Calculated properties

A Be–Mn defect pair (Be_Ga–Mn_Ga) in gallium nitride (GaN) (charge +1, spin 1, about Cs symmetry, nucleus: Mn with 4 N at 1.72 to 1.84 Å, part of the defect and with the most spin) was studied in DD-PBE0 on HSE06 geometries (remark: transition-metal guests' couplings missed their lab check; the orbital term is left out, and may be large), where its isotropic ⁵⁵Mn hyperfine coupling a equals -83.2 MHz and its axial ⁵⁵Mn hyperfine coupling b (A∥ = a + 2b) equals -26.3 MHz.